Calculations on the reaction Rh(EtCp)(cod)* → Rh(cod)* + (EtCp)* on Rh(211) precovered with 11.2 H per nm² (1.78 nm² cell, cod: 1,5-cyclooctadiene) with harmonic transition-state theory on RPBE//rev-vdW-DF2 (remark: an adsorbate's ring lies on the surface, and has nearly left its metal; may be too fast, as any rise to the separated fragments isn't counted; the reactant is unbound in this method, so this means little) yield a decadic logarithm of the forward rate coefficient in s⁻¹ at 200 °C of 12.3, a decadic logarithm of the forward rate coefficient in s⁻¹ at 300 °C of 12.4 and a decadic logarithm of the forward rate coefficient in s⁻¹ at 400 °C of 12.5.
With harmonic transition-state theory on r2SCAN+rVV10//rev-vdW-DF2, we obtain for the reaction Ir(MeCp)(chd)* → Ir(cyclo[CH2CHCHCHCHCH])(MeCp)* + H* on Ir(211) precovered with 1.6 (MeCp) per nm² (1.82 nm² cell, chd: 1,3-cyclohexadiene) (remark: the same calculation in rev-vdW-DF2 missed its lab check on clean surfaces' barriers; an adsorbate's ring lies on the surface, and has nearly left its metal; may be too fast, as any rise to the separated fragments isn't counted) a decadic logarithm of the forward rate coefficient in s⁻¹ at 200 °C of 5.1, a decadic logarithm of the forward rate coefficient in s⁻¹ at 300 °C of 6.5 and a decadic logarithm of the forward rate coefficient in s⁻¹ at 400 °C of 7.4.
With harmonic transition-state theory on optB88-vdW//rev-vdW-DF2, we obtain for the reaction MoCp2Cl2* → Mo(cyclo[CCHCHCHCH])CpCl2* + H* on Mo(110) precovered with 9.1 NH per nm² (1.75 nm² cell) (remark: the same calculation in rev-vdW-DF2 missed its lab check on clean surfaces' barriers; the layer rearranges into a higher form than its reference, and a lower one may exist; an adsorbed state may be short-lived; the layer has a lower arrangement that the search missed; the barrier may be too low, as DFT didn't follow the whole path; may be too fast, as any rise to the separated fragments isn't counted) a decadic logarithm of the forward rate coefficient in s⁻¹ at 200 °C of 6.2, a decadic logarithm of the forward rate coefficient in s⁻¹ at 300 °C of 7.2 and a decadic logarithm of the forward rate coefficient in s⁻¹ at 400 °C of 7.8.
With harmonic transition-state theory on r2SCAN+rVV10//rev-vdW-DF2, we obtain for CH3OH* → CH3* + OH* on C2H5-precovered Ru(10-15) (5.9 C2H5/nm²) (1.35 nm² surface supercell) (remark: the same calculation in rev-vdW-DF2 missed its lab check on clean surfaces' barriers; the layer has a lower arrangement that the search missed; the search may have missed a lower arrangement of the layer) a decadic logarithm of the forward rate coefficient in s⁻¹ at 200 °C of -2.8, a decadic logarithm of the forward rate coefficient in s⁻¹ at 300 °C of -0.1, a decadic logarithm of the forward rate coefficient in s⁻¹ at 400 °C of 1.9 and a decadic logarithm of the reactive sticking coefficient at 300 °C in the absence of blocking by the layer of -11.0.
Calculations on the surface dissociation step CCHCHC(ad) → 2 CHC(ad) on RuAl(110), Al/Ru termination with harmonic transition-state theory on rev-vdW-DF2 (remark: this method missed its lab check on barriers) yield a decadic logarithm of the forward rate coefficient in s⁻¹ at 200 °C of 2.0, a decadic logarithm of the forward rate coefficient in s⁻¹ at 300 °C of 4.0, a decadic logarithm of the forward rate coefficient in s⁻¹ at 400 °C of 5.4 and a log10 kb (s⁻¹ per site, unit coverages) at 300 °C of 6.4.